Computed values

Within PBE+rVV10L, the (11-20) facet of rhombohedral ZrSiC2 (space group R3m) (9.9 Å slab) (remark: doubtful: it includes the strain energy of another functional's geometry) is found to have a specific surface energy of 1.36 J/m². Within TPSS, the (010) facet of monoclinic ordered AlAs0.25Sb0.75 (space group Cm) (8.6 Å slab) (remark: doubtful: it includes the strain energy of another functional's geometry) is found to have a specific surface energy of 0.54 J/m².